DFT results

According to PBEsol at r2SCAN's lattice, interstitial C in beta-Si3N4 [P63/m] (charge -1, Cs symmetry) has a d(C–N) at the defect of 1.459 Å.
At the r2SCAN on r2SCAN+rVV10 geometries level, a surface O atom (bonded to Si, and to Al of the adsorbate; 0.3 Å below the adsorbate-free surface's top heavy atom) beside the adsorbed product of the step O-AlEt2* + H2O → O-AlEt(OH)* + C2H6 (earlier: AlEt3 monomer binds at O-H and loses Et as C2H6) on α-cristobalite SiO2(101) surface with 4.9 single silanol groups per nm² (adsorption density 0.61 nm⁻²) (remark: the product may have lower forms) shows a Bader atomic charge q(O) in the electronic ground state of -1.62 e and a QTAIM charge of O in the presence of the core hole, including the hole's charge of -0.89 e.